formula  system  theory  remark  segregation energy from the film's middle (negative if favorable) [eV per Mg]
free-standing α-Al2O3(10-10) slab (corundum, R-3c) with 8 cation layers  indexed on a 4.8 × 4.8 × 13.0 Å cell, 2×1 cell, bare, doped with 2 Mg for Al and 1 O vacancy per 123 Å² cell, dopants in the second cation layer  r2SCAN on r2SCAN+rVV10 geometries  the same calculation in r2SCAN+rVV10 missed its lab check; includes a move of the O vacancy to the surface  -0.351
freestanding HfO2 membrane with (001) faces and 6 cation layers, derived from the polar oIII polymorph (Pca2_1)  polar direction c, 1×2 lateral cell, positive face capped with 2 OH⁻ and negative face with 2 H⁺, 1 Mg atoms on the Hf sublattice and 1 vacant O site per 52 Å² cell, dopants confined to the outermost cation layer of the positive-polarity face  LDA on r2SCAN+rVV10 geometries  the same calculation in r2SCAN+rVV10 missed its lab check; the doped film is only metastable with the dopants in the middle  -0.415